According to r2SCAN+U, Ni2O4Sr (space group P21/m, No. 11) has a heat of formation of -1.63 eV atom⁻¹.
At the r2SCAN level, BSc9 (space group C2/m, No. 12) shows a heat of formation of -0.10 eV atom⁻¹.
At the r2SCAN level, Co2NbTe6 (space group P63/mmc, No. 194) shows a heat of formation of -0.28 eV atom⁻¹.
According to r2SCAN, RuSi3W2 (space group P1, No. 1) has a heat of formation of -0.30 eV atom⁻¹.